First-principles data

germanium (Ge) in P63/mmc, Se on Ge's site at the I3 (T2) stacking fault on (0001), charge 0 by r²SCAN (VASP) (remark: not checked against measurements) -> E_seg at the site nearest the fault plane, negative for binding 0.119 eV, minimum segregation energy among sites near the fault, negative if attractive 0.052 eV, change in fault energy per 1% of sites, estimated for a dilute random solid solution 8.0 mJ/m²
silver (Ag) in Fm-3m, Te on Ag's site at the top of the slip by 1/6[11-2] on (111) by RPBE on r²SCAN geometries (remark: not checked against measurements) -> E_seg at the site nearest the fault plane, negative for binding -0.090 eV